Calculated properties

With HSE03+SOC, we obtain for AlCuY (P-62m) a calculated band gap of 0.0 eV. Calculations on Ge<sub>3</sub>In<sub>2</sub>O<sub>12</sub>Rb<sub>2</sub>Si (P1) with HISS+SOC yield a calculated band gap of 5.5 eV. With r2SCAN+D4, we obtain for Cl<sub>3</sub>I (P-1) (external pressure of 2 GPa) a calculated band gap of 1.7 eV. With rVV10+SOC, we obtain for BePb<sub>2</sub>S<sub>3</sub> (Immm) a calculated band gap of 0.0 eV. With PBEsol+SOC, we obtain for FeO<sub>3</sub>Ru (Amm2) (remark: not the ground state) a calculated band gap of 0.0 eV. Calculations on Lu2N (P-3m1) (on the lattice of Y2N) with PBEsol yield a calculated band gap of 0.0 eV. Calculations on Zn2Mg2SeTe3 (R3m) (+2% uniaxial strain along [11-20], other dimensions held) with mTASK yield a calculated band gap of 3.0 eV. Calculations on HgSnAs2 (I-42d) with HSE06 yield a calculated band gap of 0.0 eV.